Computed values

The 193Ir Mössbauer spectrum of Sc5Ir4Al intermetallic (P4/mmm, #123) was studied in r2SCAN, where its average isomer shift relative to Ir metal equals 1.15 mm/s.

The 193Ir Mössbauer spectrum of Y2Ir3Ge5 (Ibam) was studied in r2SCAN, where its average isomer shift relative to Ir metal equals -0.02 mm/s.

The 193Ir Mössbauer spectrum of Sc4Ir3Al intermetallic (P4/mmm, #123) was studied in r2SCAN, where its average isomer shift relative to Ir metal equals 1.29 mm/s.

The 193Ir Mössbauer spectrum of Y2HfIr4Ge3 (yttrium hafnium iridium germanide) (P-4m2, #115) was studied in r2SCAN, where its average isomer shift relative to Ir metal equals 0.41 mm/s.

The 193Ir Mössbauer spectrum of LiTh2Ir4Si3 (lithium thorium iridium silicide) (P-4m2, #115) was studied in r2SCAN, where its average isomer shift relative to Ir metal equals 0.79 mm/s.

The 193Ir Mössbauer spectrum of Y3HfIr4 intermetallic (P4/mmm, #123) was studied in r2SCAN, where its average isomer shift relative to Ir metal equals 1.31 mm/s.

Within r2SCAN, the 193Ir Mössbauer spectrum of Co2Rh5Ir3 intermetallic (C2/m, #12) is found to have an average isomer shift relative to Ir metal of 0.64 mm/s.

The 193Ir Mössbauer spectrum of Ca2Ir2Zn3Ga intermetallic (Cm, #8) was studied in r2SCAN, where its average isomer shift relative to Ir metal equals 0.86 mm/s.

The 193Ir Mössbauer spectrum of Ti2RhIr5 intermetallic (Pbam, #55) was studied in r2SCAN, where its average isomer shift relative to Ir metal equals 0.82 mm/s.

Within r2SCAN, the 193Ir Mössbauer spectrum of La3Ir4Ga2 intermetallic (C2/m, #12) is found to have an average isomer shift relative to Ir metal of 0.89 mm/s.

Within r2SCAN, the 193Ir Mössbauer spectrum of Ta4NbIr5 intermetallic (P4/mmm, #123) is found to have an average isomer shift relative to Ir metal of 0.95 mm/s.

The 193Ir Mössbauer spectrum of Sr2Ir4Ge3Sb (P-4m2) was studied in r2SCAN, where its average isomer shift relative to Ir metal equals -0.03 mm/s.

The 193Ir Mössbauer spectrum of La2Ir4Ga3Ge (lanthanum iridium gallium germanide) (P-4m2, #115) was studied in r2SCAN, where its average isomer shift relative to Ir metal equals 0.45 mm/s.

The 193Ir Mössbauer spectrum of VFe4Ir15 intermetallic (P4/mmm, #123) was studied in r2SCAN, where its average isomer shift relative to Ir metal equals 0.46 mm/s.

The 193Ir Mössbauer spectrum of Mg5HfIr6 (Cmmm) was studied in r2SCAN, where its average isomer shift relative to Ir metal equals 0.03 mm/s.

The 193Ir Mössbauer spectrum of La2MgIr3As4 (lanthanum magnesium iridium arsenide) (P-4m2, #115) was studied in r2SCAN, where its average isomer shift relative to Ir metal equals -0.31 mm/s.

Within r2SCAN, the 193Ir Mössbauer spectrum of IrAl2 intermetallic (Cmcm, #63) is found to have an average isomer shift relative to Ir metal of 0.62 mm/s.

Within r2SCAN, the 193Ir Mössbauer spectrum of FeIr2Pt intermetallic (P2/m, #10) is found to have an average isomer shift relative to Ir metal of 0.12 mm/s.

The 193Ir Mössbauer spectrum of V4MnIr5 intermetallic (P4/mmm, #123) was studied in r2SCAN, where its average isomer shift relative to Ir metal equals 1.23 mm/s.

Within r2SCAN, the 193Ir Mössbauer spectrum of Sc3NiIr2 intermetallic (P-3m1, #164) is found to have an average isomer shift relative to Ir metal of 1.75 mm/s.

Within r2SCAN, the 193Ir Mössbauer spectrum of RuIr3O8 (Immm) is found to have an average isomer shift relative to Ir metal of -0.85 mm/s.

The 193Ir Mössbauer spectrum of Ca2TiIr3Ge4 (calcium titanium iridium germanide) (P-4m2, #115) was studied in r2SCAN, where its average isomer shift relative to Ir metal equals 0.60 mm/s.

The 193Ir Mössbauer spectrum of CaIr2Ga2 intermetallic (P4/nmm, #129) was studied in r2SCAN, where its average isomer shift relative to Ir metal equals 0.48 mm/s.

Within r2SCAN, the 193Ir Mössbauer spectrum of Ti2Rh3Ir3 intermetallic (Pm, #6) is found to have an average isomer shift relative to Ir metal of 0.98 mm/s.

The 193Ir Mössbauer spectrum of Ca5Ir19P12 (calcium iridium phosphide) (P-62m, #189) was studied in r2SCAN, where its average isomer shift relative to Ir metal equals -0.80 mm/s.

The 193Ir Mössbauer spectrum of La2TaIr4Ge3 (lanthanum tantalum iridium germanide) (P-4m2, #115) was studied in r2SCAN, where its average isomer shift relative to Ir metal equals 0.38 mm/s.

Within r2SCAN, the 193Ir Mössbauer spectrum of MgIr3 (Imm2) is found to have an average isomer shift relative to Ir metal of 0.29 mm/s.

The 193Ir Mössbauer spectrum of Nb2RhIr5 (Pbam) was studied in r2SCAN, where its average isomer shift relative to Ir metal equals 0.65 mm/s.

Within r2SCAN, the 193Ir Mössbauer spectrum of WNi5Ir4 intermetallic (P-1, #2) is found to have an average isomer shift relative to Ir metal of 0.76 mm/s.

Within r2SCAN, the 193Ir Mössbauer spectrum of HfZrIr2As2 (hafnium zirconium iridium arsenide) (Pm, #6) is found to have an average isomer shift relative to Ir metal of 0.33 mm/s.

The 193Ir Mössbauer spectrum of RhIr3Si4 (rhodium iridium silicide) (Pm, #6) was studied in r2SCAN, where its average isomer shift relative to Ir metal equals -0.48 mm/s.

Within r2SCAN, the 193Ir Mössbauer spectrum of Y3Ni2Ir7 intermetallic (R-3m, #166) is found to have an average isomer shift relative to Ir metal of 1.19 mm/s.